mBEEF predicts that RuNi3Al4 (P4/mmm) has a formation energy of -0.82 eV/atom.
hybrid DFT (HSE06) gives BaSc2FeO6 (R-3) a magnetic moment of 0.20 μB/atom.